Relaxed structures from a DFT study of these cases:
- the reaction Cd* + pyridine(g) → Cd(py)* (py = pyridine) at a top Cd atom (originally bonded to 7 F) on CdF2(111)
- the reaction Cd(py)* + 2 F* → Cd vacancy + CdF2(py)(g) (py = pyridine) at a top Cd atom (originally bonded to 7 F) on CdF2(111)
- the reaction Cd* + 2 F* → Cd vacancy + CdF2(g) at a top Cd atom (originally bonded to 7 F) on CdF2(111)
- the reaction Cd* + 2 F* + pyridine(g) → Cd vacancy + CdF2(py)(g) (py = pyridine) at a top Cd atom (originally bonded to 7 F) on CdF2(111)
- the etch reaction CdF2(s) + pyridine(g) → CdF2(py)(g) (py = pyridine) of bulk CdF2 (Fm-3m)
- a top Cd atom (originally bonded to 7 F) carrying 1 py (py = pyridine) on CdF2(111)

They can include metastable forms and reference structures, such as a clean host or a free molecule. Learned potentials proposed many of the starting structures, and made any amorphous part.

A slab (C5Cd36F72H5N), relaxed in r2SCAN+rVV10 with the first 24 atoms held:
119
Lattice="13.1402 0 0 6.5701 11.3798 0 0 0 27.5" pbc="T T F"
F 0 -0.001 6.001
F 6.57 0 6.001
F 3.285 1.897 6.001
F 9.856 1.896 6
F 6.569 3.794 6.001
F 13.14 3.795 6.001
F 3.284 5.689 6.001
F 9.854 5.689 6.001
F 6.571 7.588 6.001
F 13.14 7.586 6.001
F 9.855 9.484 6
F 16.425 9.484 6.001
Cd 2.191 0 6.79
Cd 8.761 0 6.79
Cd 5.476 1.897 6.79
Cd 12.045 1.897 6.79
Cd 2.19 3.793 6.79
Cd 8.761 3.793 6.791
Cd 5.476 5.689 6.791
Cd 12.046 5.69 6.79
Cd 8.76 7.586 6.79
Cd 15.331 7.586 6.79
Cd 5.476 9.483 6.79
Cd 12.046 9.483 6.789
F 10.952 0.003 7.566
F 1.096 1.898 7.564
F 7.668 1.895 7.564
F 4.376 3.8 7.57
F 10.947 3.792 7.565
F 7.664 5.688 7.565
F 14.243 5.69 7.571
F 4.378 7.582 7.572
F 10.946 7.587 7.564
F 7.668 9.485 7.566
F 14.235 9.481 7.564
F 10.952 11.376 7.565
F 2.191 0.007 9.116
F 5.463 1.918 9.105
F 12.051 1.902 9.117
F 2.193 3.799 9.126
F 8.754 3.791 9.118
F 5.47 5.692 9.124
F 12.069 5.689 9.106
F 8.753 7.584 9.117
F 15.334 7.583 9.125
F 5.467 9.467 9.11
F 12.048 9.476 9.117
F 15.332 11.373 9.116
Cd 4.375 0.007 9.882
Cd 1.094 1.895 9.884
Cd 7.659 1.903 9.884
Cd 4.371 3.81 9.92
Cd 10.959 3.793 9.882
Cd 7.67 5.688 9.881
Cd 14.256 5.691 9.922
Cd 4.37 7.569 9.925
Cd 10.959 7.583 9.884
Cd 7.66 9.479 9.883
Cd 14.231 9.487 9.879
Cd 17.519 11.372 9.884
F 6.546 0.038 10.637
F 9.897 5.687 10.64
F 6.555 11.354 10.649
F 3.292 1.912 10.675
F 9.858 1.89 10.658
F 6.55 3.796 10.679
F 13.151 3.808 10.676
F 3.288 5.691 10.733
F 6.551 7.586 10.676
F 13.152 7.569 10.679
F 9.851 9.482 10.657
F 16.435 9.468 10.675
F 1.065 1.843 12.174
F 7.671 1.907 12.209
F 10.955 3.776 12.207
F 7.75 5.688 12.157
F 10.954 7.596 12.21
F 7.664 9.477 12.214
F 14.189 9.562 12.151
F 10.933 11.376 12.208
F 17.517 11.375 12.218
F 4.359 3.814 12.294
F 14.27 5.684 12.297
F 17.503 7.562 12.309
Cd 6.558 0.017 12.98
Cd 3.274 1.87 12.985
Cd 9.855 1.896 12.988
Cd 6.6 3.792 12.99
Cd 13.125 3.771 12.982
Cd 9.875 5.687 12.981
Cd 6.609 7.579 12.976
Cd 13.125 7.614 12.99
Cd 9.855 9.482 12.988
Cd 16.398 9.513 12.979
Cd 6.563 11.364 12.987
Cd 3.283 5.672 13.138
F 8.753 0.024 13.792
F 5.481 1.878 13.783
F 12.038 1.88 13.798
F 2.087 3.612 13.825
F 8.783 3.788 13.793
F 5.71 5.687 13.793
F 12.027 5.684 13.779
F 8.78 7.593 13.792
F 15.2 7.807 13.795
F 5.48 9.483 13.816
F 12.028 9.502 13.792
F 8.75 11.363 13.798
H 4.466 7.639 15.132
N 16.505 5.914 15.419
H 15.414 4.238 15.878
C 17.142 7 15.874
C 15.914 5.1 16.3
C 17.214 7.312 17.219
H 17.741 8.203 17.534
C 15.94 5.343 17.665
C 16.6 6.468 18.134
H 15.445 4.657 18.34
H 16.636 6.685 19.195

A slab (C5Cd36F72H5N), relaxed in r2SCAN+rVV10 with the first 24 atoms held:
119
Lattice="13.1402 0 0 6.5701 11.3798 0 0 0 27.5" pbc="T T F"
F 0 -0.001 6.001
F 6.57 0 6.001
F 3.285 1.897 6.001
F 9.856 1.896 6
F 6.569 3.794 6.001
F 13.14 3.795 6.001
F 3.284 5.689 6.001
F 9.854 5.689 6.001
F 6.571 7.588 6.001
F 13.14 7.586 6.001
F 9.855 9.484 6
F 16.425 9.484 6.001
Cd 2.191 0 6.79
Cd 8.761 0 6.79
Cd 5.476 1.897 6.79
Cd 12.045 1.897 6.79
Cd 2.19 3.793 6.79
Cd 8.761 3.793 6.791
Cd 5.476 5.689 6.791
Cd 12.046 5.69 6.79
Cd 8.76 7.586 6.79
Cd 15.331 7.586 6.79
Cd 5.476 9.483 6.79
Cd 12.046 9.483 6.789
F 10.952 0.002 7.566
F 1.095 1.897 7.565
F 7.668 1.895 7.565
F 4.376 3.8 7.571
F 10.947 3.792 7.565
F 7.665 5.688 7.565
F 14.244 5.69 7.571
F 4.378 7.581 7.571
F 10.947 7.587 7.565
F 7.668 9.485 7.566
F 14.235 9.482 7.564
F 10.951 11.376 7.565
F 2.191 0.006 9.117
F 5.463 1.917 9.105
F 12.049 1.901 9.117
F 2.193 3.798 9.125
F 8.755 3.791 9.119
F 5.472 5.691 9.125
F 12.07 5.689 9.106
F 8.754 7.584 9.117
F 15.333 7.584 9.125
F 5.466 9.466 9.11
F 12.047 9.477 9.118
F 15.332 11.373 9.117
Cd 4.376 0.007 9.882
Cd 1.094 1.894 9.883
Cd 7.659 1.903 9.884
Cd 4.371 3.811 9.919
Cd 10.959 3.792 9.882
Cd 7.671 5.688 9.881
Cd 14.256 5.691 9.92
Cd 4.37 7.569 9.924
Cd 10.96 7.584 9.884
Cd 7.66 9.478 9.883
Cd 14.23 9.487 9.88
Cd 17.518 11.372 9.884
F 6.547 0.037 10.64
F 9.899 5.688 10.64
F 6.554 11.353 10.648
F 3.293 1.913 10.675
F 9.856 1.89 10.662
F 6.55 3.795 10.68
F 13.151 3.806 10.675
F 3.288 5.692 10.728
F 6.552 7.586 10.676
F 13.151 7.57 10.68
F 9.85 9.481 10.659
F 16.434 9.467 10.675
F 1.064 1.84 12.172
F 7.669 1.907 12.213
F 10.956 3.777 12.209
F 7.753 5.688 12.156
F 10.956 7.596 12.212
F 7.663 9.477 12.215
F 14.19 9.559 12.155
F 10.933 11.376 12.207
F 17.516 11.373 12.216
F 4.358 3.819 12.294
F 14.27 5.683 12.294
F 4.364 7.559 12.308
Cd 6.557 0.017 12.981
Cd 3.274 1.87 12.982
Cd 9.855 1.896 12.989
Cd 6.6 3.794 12.99
Cd 13.124 3.77 12.981
Cd 9.876 5.687 12.981
Cd 6.609 7.579 12.977
Cd 13.125 7.612 12.99
Cd 9.854 9.483 12.989
Cd 16.398 9.512 12.977
Cd 6.561 11.364 12.986
Cd 3.28 5.676 13.137
F 8.755 0.023 13.793
F 5.477 1.88 13.784
F 12.037 1.879 13.798
F 2.085 3.61 13.821
F 8.785 3.789 13.794
F 5.716 5.688 13.796
F 12.031 5.685 13.783
F 8.782 7.594 13.793
F 15.206 7.797 13.796
F 5.476 9.482 13.817
F 12.029 9.502 13.794
F 8.75 11.363 13.799
H 4.423 7.655 15.151
N 16.528 5.886 15.422
H 15.516 4.158 15.862
C 17.153 6.974 15.888
C 16.008 5.019 16.296
C 17.278 7.238 17.24
H 17.791 8.133 17.565
C 16.091 5.21 17.667
C 16.736 6.339 18.149
H 15.654 4.481 18.335
H 16.817 6.516 19.214

A slab (C5Cd36F72H5N), relaxed in r2SCAN+rVV10 with the first 24 atoms held:
119
Lattice="13.1402 0 0 6.5701 11.3798 0 0 0 27.5" pbc="T T F"
F 0 -0.001 6.001
F 6.57 0 6.001
F 3.285 1.897 6.001
F 9.856 1.896 6
F 6.569 3.794 6.001
F 13.14 3.795 6.001
F 3.284 5.689 6.001
F 9.854 5.689 6.001
F 6.571 7.588 6.001
F 13.14 7.586 6.001
F 9.855 9.484 6
F 16.425 9.484 6.001
Cd 2.191 0 6.79
Cd 8.761 0 6.79
Cd 5.476 1.897 6.79
Cd 12.045 1.897 6.79
Cd 2.19 3.793 6.79
Cd 8.761 3.793 6.791
Cd 5.476 5.689 6.791
Cd 12.046 5.69 6.79
Cd 8.76 7.586 6.79
Cd 15.331 7.586 6.79
Cd 5.476 9.483 6.79
Cd 12.046 9.483 6.789
F 10.952 0.003 7.565
F 1.096 1.898 7.565
F 7.668 1.894 7.565
F 4.377 3.8 7.571
F 10.947 3.791 7.565
F 7.664 5.688 7.564
F 14.244 5.69 7.57
F 4.378 7.582 7.572
F 10.947 7.587 7.565
F 7.668 9.486 7.566
F 14.235 9.482 7.564
F 10.951 11.376 7.565
F 2.191 0.007 9.118
F 5.463 1.917 9.106
F 12.051 1.9 9.117
F 2.194 3.8 9.126
F 8.754 3.792 9.118
F 5.47 5.691 9.125
F 12.071 5.688 9.104
F 8.753 7.584 9.117
F 15.335 7.583 9.125
F 5.467 9.467 9.109
F 12.047 9.477 9.117
F 15.333 11.371 9.116
Cd 4.376 0.007 9.882
Cd 1.095 1.895 9.884
Cd 7.659 1.903 9.883
Cd 4.371 3.811 9.922
Cd 10.96 3.793 9.882
Cd 7.671 5.688 9.88
Cd 14.255 5.691 9.92
Cd 4.371 7.569 9.925
Cd 10.96 7.584 9.884
Cd 7.66 9.478 9.885
Cd 14.23 9.486 9.879
Cd 17.519 11.372 9.884
F 6.548 0.037 10.639
F 9.902 5.689 10.638
F 6.555 11.352 10.649
F 3.292 1.914 10.675
F 9.855 1.891 10.657
F 6.551 3.794 10.679
F 13.151 3.807 10.676
F 3.287 5.692 10.734
F 6.551 7.586 10.676
F 13.152 7.57 10.678
F 9.851 9.48 10.658
F 16.435 9.466 10.676
F 1.063 1.842 12.173
F 7.672 1.905 12.213
F 10.955 3.776 12.206
F 7.757 5.689 12.151
F 10.958 7.596 12.211
F 7.665 9.476 12.216
F 14.189 9.559 12.154
F 10.932 11.374 12.206
F 17.516 11.377 12.215
F 4.358 3.819 12.297
F 14.267 5.684 12.293
F 4.366 7.56 12.312
Cd 6.559 0.016 12.979
Cd 3.274 1.872 12.982
Cd 9.855 1.895 12.988
Cd 6.603 3.793 12.989
Cd 13.123 3.771 12.985
Cd 9.877 5.687 12.979
Cd 6.61 7.578 12.979
Cd 13.124 7.613 12.991
Cd 9.855 9.483 12.99
Cd 16.398 9.514 12.976
Cd 6.562 11.364 12.987
Cd 16.414 5.678 13.138
F 8.756 0.021 13.793
F 5.479 1.876 13.78
F 12.037 1.881 13.8
F 2.085 3.612 13.823
F 8.786 3.788 13.793
F 5.731 5.686 13.796
F 12.03 5.683 13.783
F 8.785 7.592 13.793
F 15.206 7.798 13.796
F 5.476 9.487 13.816
F 12.028 9.501 13.795
F 8.751 11.365 13.798
H 17.533 7.685 15.129
N 3.426 5.88 15.417
H 2.492 4.113 15.877
C 4.05 6.974 15.872
C 2.99 4.976 16.3
C 4.264 7.204 17.219
H 4.775 8.104 17.534
C 3.163 5.133 17.667
C 3.812 6.265 18.136
H 2.794 4.373 18.344
H 3.963 6.414 19.199

A molecule (C5CdF2H5N), relaxed in r2SCAN+rVV10:
14
C5CdF2H5N
Cd -2.604 1.259 0.935
F -3.71 0.636 -0.574
F -1.879 2.066 2.581
N -0.606 0.292 0.217
C 0.509 0.434 0.942
C 1.715 -0.124 0.551
C 1.76 -0.851 -0.631
C 0.601 -0.996 -1.382
C -0.566 -0.407 -0.923
H 0.403 1.013 1.854
H 2.597 0.011 1.163
H 2.689 -1.299 -0.964
H 0.597 -1.554 -2.308
H -1.506 -0.481 -1.46
